DFT results

surface-hydroxylated α-Al2O3(0001) with bridge-bonded OH at an areal density of 15.3 nm⁻², band of the C-C stretch of CH bonded to two C (the higher in wavenumber of 2 such; one mode per cell) at the reacting site after the step O-H* + Hf(MeCp)2Me(OMe) → O-Hf(MeCp)2(OMe)* + CH4, 1.4 nm² cell by r²SCAN+rVV10 (remark: such values missed their lab check in r2SCAN+rVV10; the product may have lower forms) -> harmonic wavenumber 1547 cm-1, harmonic wavenumber with D in place of H 1500 cm-1
H/Si(110) (H-capped everywhere but the reacting site), band of the bend of GeH bonded to Ge and two Si (2 modes per cell) at the reacting site before the step GeH3* → GeH* + H2(g) (at two bonded surface atoms (Ge-GeH3 and Ge-H)), 1.3 nm² cell by rev-vdW-DF2 -> harmonic wavenumber (intensity-weighted mean) 557 cm-1
4H-carborundum in P6_3mc, No. 186, point defect Mg_Si, 4H polytype, charge -2, C3v symmetry, local vibrational mode: the highest of 4, mostly of atoms other than the defect's Mg, 2-fold degenerate by PBEsol at r²SCAN's lattice (remark: may lie within the host's longitudinal optical band) -> harmonic wavenumber 952 cm-1
hydroxylated (101) face of α-cristobalite SiO2 with 4.9 OH nm⁻² present as single silanols, band of the bend of CH bonded to two C and Ru (mixed with the C-C stretch of CH bonded to two C and Ru; the 3rd highest in wavenumber of 5 such; 2 modes per cell) at the reacting site after the step O-H* + Ru(EtCp)(dmpd) → O-Ru(EtCp)* + Hdmpd (dmpd = 2,4-dimethylpentadienyl), 1.6 nm² cell by PBEsol (remark: such values missed their lab check in r2SCAN+rVV10; the product may have lower forms) -> harmonic wavenumber (intensity-weighted mean) 1178 cm-1
β-Si3N4(0001) with 6.0 NH2 and 6.0 NH per nm², band of the bend of NH bonded to two Si (the lower in wavenumber of 2 such; one mode per cell) at the reacting site after the step N-H* + SiH2I2 → N-SiH2I* + HI, 1.5 nm² cell by PBEsol (remark: such values missed their lab check in r2SCAN+rVV10; the product may have lower forms) -> harmonic wavenumber 959 cm-1
gaseous YOCl⁺, doublet, cation of: chlorooxoyttrium by ωB97X-D3(BJ) -> harmonic wavenumber (mode 1 of 3 in ascending order) 102 cm-1, harmonic wavenumber (mode 2 of 3 in ascending order) 442 cm-1, harmonic wavenumber (mode 3 of 3 in ascending order) 639 cm-1
bixbyite In2O3 in Ia-3, Al on In's site next to C on O's site, charge +4, C1 symmetry, local vibrational mode: the 7th highest of 7 found about its light atoms, mostly of atoms other than the defect's C and Al, in a phonon gap by r2SCAN (remark: its lab check passed, but had no case like this; further local modes may be missing) -> harmonic wavenumber 281 cm-1
gaseous LuCl3⁺, doublet, cation of: lutetium trichloride by ωB97X-D3(BJ) -> harmonic wavenumber (mode 1 of 6 in ascending order) 60 cm-1, harmonic wavenumber (mode 2 of 6 in ascending order) 65 cm-1, harmonic wavenumber (mode 3 of 6 in ascending order) 197 cm-1, harmonic wavenumber (mode 4 of 6 in ascending order) 266 cm-1, harmonic wavenumber (mode 5 of 6 in ascending order) 354 cm-1, harmonic wavenumber (mode 6 of 6 in ascending order) 411 cm-1
bare Ru(0001), band of the up-and-down vibration of H bonded to three Ru (one mode per cell) at the reacting site after the step N2H4 → NHNH2* + H* (N2H4 dissociates at a bond to H), 1.0 nm² cell by rev-vdW-DF2 (remark: such values missed their lab check in r2SCAN+rVV10; the product may have lower forms) -> harmonic wavenumber 1104 cm-1
gaseous SO3⁻, doublet, anion of: sulfur trioxide by ωB97X-D3(BJ) -> harmonic wavenumber (mode 1 of 6 in ascending order) 483 cm-1, harmonic wavenumber (mode 2 of 6 in ascending order) 484 cm-1, harmonic wavenumber (mode 3 of 6 in ascending order) 594 cm-1, harmonic wavenumber (mode 4 of 6 in ascending order) 1014 cm-1, harmonic wavenumber (mode 5 of 6 in ascending order) 1188 cm-1, harmonic wavenumber (mode 6 of 6 in ascending order) 1188 cm-1
wurtzite GaN in P63mc, Al on Ga's site next to interstitial H, charge -1, Cs symmetry, local vibrational mode: the 4th highest of 6, in a phonon gap by r2SCAN (remark: its lab check passed, but had no case like this) -> harmonic wavenumber 395 cm-1
monoclinic hafnium dioxide, (N_O + Al_Hf) complex, charge +2, at a 3-fold site of O, C1 symmetry, local vibrational mode: the only one by HSE06 at r²SCAN's lattice (remark: its lab check passed, but had no case like this) -> harmonic wavenumber 1043 cm-1
Ge(100)-(2×1), with one H on each dimer atom, band of the antisymmetric Hf-N stretch of N bonded to two C and Hf (mixed with the rock of CH3 bonded to N; one mode per cell) at the reacting site after the step Ge-H* + Hf(NEtMe)4 → Ge-Hf(NEtMe)3* + HNEtMe, 1.3 nm² cell by rev-vdW-DF2 (remark: the product may have lower forms) -> harmonic wavenumber 503 cm-1
indium gallium zinc oxide in P2/m, No. 10, (V_Zn + Si_Ga) complex, Ga and Zn ordered in rows, charge -1, C1 symmetry, local vibrational mode: the 2nd highest of 4, mainly a stretch of O-Si by r2SCAN (remark: its lab check passed, but had no case like this) -> harmonic wavenumber 870 cm-1, harmonic wavenumber (³⁰Si in place of ²⁸Si at the defect's Si) 860 cm-1, harmonic wavenumber (¹⁸O in place of ¹⁶O at an O 1.65 Å from the defect's Si) 846 cm-1
m-zirconium oxide, point defect Si_Zr, charge 0, C1 symmetry, local vibrational mode: the 2nd highest of 3 by RPBE at r²SCAN's lattice (remark: its lab check passed, but had no case like this; the structure may be metastable in r2SCAN) -> harmonic wavenumber 823 cm-1
hydroxylated (0001) surface of wurtzite ZnO with 5.6 bridging OH groups per nm², band of the O-H stretch of OH bonded to three Zn (one mode per cell) at the reacting site after the step O-H* + SiMe3(NMe2) → O-SiMe3* + HNMe2, 1.1 nm² cell by rev-vdW-DF2 (remark: such values missed their lab check in r2SCAN+rVV10; the slab has an unscreened polarization field; the product may have lower forms) -> harmonic wavenumber 3674 cm-1